Computed values

| Compound | Symmetry | Case | Method | Remark | Calculated bandgap energy [eV] |
|---|---|---|---|---|---|
| CsRbY2Se4 | P-6m2 | - | DFT-r2SCAN | - | 2.34 |
| Sc₄RhPd₂Ga | R-3m | (10-10)-oriented surface, 5.3 Å film | DFT-HSE06 | - | 0.00 |
| SiGe₃S₈ | P1 | - | r²SCAN+D3(BJ) | - | 2.74 |
| Ni4Zn | R-3m | (10-11) surface, 4.3 Å film | DFT-HSE06 | - | 0.00 |
| WSi₂C₃ | Imm2 | (010)-oriented surface, 4.8 Å film | DFT-PBEsol | - | 0.00 |
| ScCo2Sn | P4/mmm | - | AM05 | - | 0.00 |
| Mg₄Zn₄S₃O₂SeTe₂ | Pmm2 | - | DFT-HSE06 | doubtful | 0.24 |
| Cd₅ZnS₂Se₄ | P31m | (10-10)-oriented surface, 6.3 Å film | DFT-HSE06 | - | 2.74 |
| FeAlO4 | I41md | - | DFT-PBEsol | not the ground state | 0.00 |
| MgLaNiAl | - | (110) film, about 8 Å thick (on the ordered crystal's own axes), with Ga for the outermost Al | DFT-HSE06 | - | 0.00 |
| La₄As₂TeS | Imma | (110)-oriented surface, 15.3 Å film | HISS | - | 0.00 |
| Cs₃K₂AuBi₂ | C2/m | - | DFT-HSE06 | - | 1.00 |
| YLuNi8Cd2 | P-4m2 | - | BEEF-vdW | - | 0.00 |
| MgZn₃Se₂Te₂ | Cmm2 | - | B1WC | - | 2.00 |
| ScAuCuGa | F-43m | (110)-oriented surface, 4.5 Å film | DFT-r2SCAN | - | 0.00 |
| RbAuO₂ | P2₁/m | - | GW (G0W0@r²SCAN) | - | 4.03 |
| Sc₄RhAu₂Ag | R-3m | (10-10)-oriented surface, 5.4 Å film | DFT-HSE06 | - | 0.00 |
| KPbF₂Br | Cmcm | (110)-oriented surface, 10.8 Å film | N12-SX | - | 4.97 |
| NaTaN2 | I-42d | (110) surface, 11.3 Å film | DFT-HSE06 | - | 1.91 |
| rock-salt TaC | Fm-3m | (001) surface, 11.1 Å film | rev-vdW-DF2 | - | 0.00 |
| TaIrCu₃Ni | R3m | - | LAK | - | 0.00 |
| BaPtIn3 | I4mm | - | DFT-r2SCAN | - | 0.00 |
| CaLa₂Zn | P4mm | (110)-oriented surface, 10.3 Å film | r²SCAN+SOC | - | 0.00 |
| YNbSi | I4/mmm | (001)-oriented surface, 15.5 Å film | DFT-HSE06 | - | 0.00 |